Calculated properties

A complex of a silicon-on-hafnium substitution and a silicon-on-hafnium substitution in orthorhombic HfO2 (space group Pca21) (charge +1, spin 1/2, about C1 symmetry, nucleus: Hf with 7 O at 2.09 to 2.26 Å, 3.71 Å from the atom with the most spin) was studied in DD-PBE0 on HSE06 geometries (remark: a lower, rearranged state exists; the electron may be partly the host's own), where its net spin on the atom (in its Voronoi cell) equals 0.000 electrons.

A complex of an aluminum-on-zirconium substitution and a silicon-on-hafnium substitution in HfZrO4 (space group Pc) (polar orthorhombic phase, Hf and Zr in alternate (001) planes, charge -1, C1 symmetry, atom: the defect's Si, with 5 O as neighbours) was studied in HSE06 at r2SCAN's lattice, where its single-atom (Einstein) wavenumber (stiffest axis, with all other atoms held, 96-site cell, one k-point) equals 520 cm-1.

Within LAK on r2SCAN geometries, BAs (F-43m) with Ge on 3.12% of the As sites (1.1×10²¹ cm⁻³) (periodic array of neutral dopants, at the undoped r2SCAN lattice, no spin-orbit coupling) (remark: not checked against measurements) is found to have a Fermi level below the valence band edge (undoped host with as many holes in jellium) of 0.385 eV.

Within DFT (r2SCAN), polar o-ZrO2 co-doped on the cation sublattice with Y (6.25%) and Mo (3.12%) (stress-free, one Zr29Y2MoO64 SQS, homogeneous ferroelectric reversal along the tetragonal-mediated path) (remark: the same calculation in r2SCAN+rVV10 missed its lab check; real films switch at far lower fields) is found to have an intrinsic coercive field from the path's steepest slope (forward) of 7.6 MV/cm and an intrinsic coercive field from the path's steepest slope (backward) of 7.3 MV/cm.

aqueous-phase oxidation of the Si-Si bond of SiH3-SiH3 (Si cluster model) by HO2⁻ (explicit solvation by 2 extra H2O, etchant conc. 1 M, nonconcerted oxidation, alternate mechanism to the lowest found) was studied in DLPNO-CCSD(T)/CBS//B3LYP-D4 plus ωB97M-V/SMD solvation (remark: this method missed its lab check), where its Gibbs energy barrier at 25 °C (largest rise from the reactants or any minimum reached first) equals 50.2 kJ/mol.

The reaction H(g) → H(surface) on initially clean Ir(111) after adsorption of 11.8 H atoms per nm² (in-plane supercell area: 0.76 nm2) was studied in rev-vdW-DF2//r2SCAN+rVV10 (remark: r2SCAN+rVV10 missed its lab check), where its mean reaction energy (from zero up to this coverage) equals -2.89 eV.

Within r2SCAN with HSE06 band edges, an erbium-on-titanium substitution in cubic SrTiO3 (space group Pm-3m) (Δμ_Er = 0 eV, Δμ_Ti = 0 eV, relative to the elemental phases) (remark: the guest's 4f shell is frozen; not checked against measurements) is found to have a formation energy with Fermi level at valence band top (charge +1) of 2.83 eV, a formation energy with Fermi level at valence band top (charge -1) of 3.75 eV and a formation energy with Fermi level in mid gap of 2.09 eV.

the reaction of SiF3-N(SiH3)2 (cluster model of silicon nitride) with acetic acid in water that cleaves the Si-N bond (3 additional explicit water molecules, 1 M etchant, associative mechanism) was studied in ωB97M-V/SMD//B3LYP-D4 (remark: this method missed its lab check; no saddle was found, so a constrained structure stands in for it), where its electronic energy of the first transition state relative to the separated reactants (Si-O forms) equals -29.8 kJ/mol.

Within rev-vdW-DF2, Sb_S in free-standing monolayer GaS (remark: not checked against measurements) is found to have a formation energy when neutral (from solid Sb and α-S) of 2.65 eV.

An O atom (bonded to 2 In and 2 Zn at 1.90 to 2.46 Å) in amorphous InZnO_x (In/Zn = 2/1) (non-defective cell, melt-quench realization 8) was studied in HSE06 on r2SCAN geometries (remark: such values missed their lab check; a learned potential made the glass), where its quadrupole coupling C_Q of ¹⁷O equals 3.39 MHz.

A complex of a calcium-on-aluminum substitution and a magnesium-on-aluminum substitution in sapphire (Al2O3) (lowest-energy structure taken separately for each charge) was studied in hybrid DFT (HSE06) (remark: not checked against measurements), where its relaxation volume (charge 0) equals 18.2 Å³, its slope of the formation energy with tensile biaxial strain in the (001) plane (charge 0) equals -482 meV/%, its slope of the formation energy with tensile strain under uniaxial stress along [100] (charge 0, minimum over orientations) equals -228 meV/% and its slope of the formation energy with tensile strain under uniaxial stress along [100] (charge 0, maximum over orientations) equals -120 meV/%.

Within HSE06 ΔSCF on r2SCAN geometries, B on Be's site next to B on Be's site in wurtzite BeO (space group P63mc) (charge 0, atom: O with 1 B at 1.40 Å and 2 Be at 1.57 to 1.58 Å, 1.4 Å from the defect) (remark: such values missed their lab check) is found to have a core-level O 1s binding-energy shift (relative to the perfect crystal) of -0.71 eV.

An F atom (in F5W; bonded to W, and to Rh of the surface; one of 2 alike) of the adsorbed product of the step WF6 → WF5* + F* on bare Rh(111) (coverage 1.01 per nm²) was studied in r2SCAN ΔSCF on r2SCAN+rVV10 geometries (remark: not checked against measurements; the product may have lower forms), where its core-level F 1s binding-energy shift (relative to F bonded to W in gaseous WF6, after adding the adsorbate-free surface's work function) equals -4.22 eV, its initial-state part of the F 1s shift (relative to F bonded to W in gaseous WF6, after adding the adsorbate-free surface's work function) equals -1.34 eV and its final-state (screening) part of the F 1s shift (relative to F bonded to W in gaseous WF6, after adding the adsorbate-free surface's work function) equals -2.88 eV.

Within DFT (LDA), Be-Hf co-doped h-BN-like AlN (25% Be, 25% Hf of cation sites), constrained to be planar (fully relaxed, single Al24Be12Hf12N48 SQS) (remark: not checked against measurements) is found to have a lattice constant a of 3.307 Å and a lattice constant c of 4.309 Å.

Within DFT (r2SCAN), a Zn atom (neighbours O at 1.97, 2.07, 2.08 and 2.22 Å; H at 1.65 Å; nearest metal Zn at 2.97 Å; 1.65 Å from the defect) at interstitial H (charge -1; as H on metal; nearest metals Zn at 1.7 Å, Zn at 1.8 Å, Ga at 3.0 Å, Ga at 3.1 Å and Ga at 3.1 Å) in amorphous GaZnO_x (Ga/Zn = 1/1) (remark: not checked against measurements; a learned potential made the glass; usually not the lowest form at this charge; without the cell's charged background, about 0.2 eV higher per unit of positive charge; with the core hole its sign may differ) is found to have an initial-state Zn 1s binding-energy shift (relative to its element's mean in the defect-free film) of -0.21 eV and an initial-state Zn 1s binding-energy shift (relative to the same atom without the defect) of -0.40 eV.

the gas-phase dissociation MgCp(OSiMe3)⁺ (rearranged) → MgCp⁺ + OSiMe3 was studied in ωB97M-V//ωB97X-D3(BJ) (remark: not checked against measurements), where its dissociation energy at 0 K equals 2.93 eV.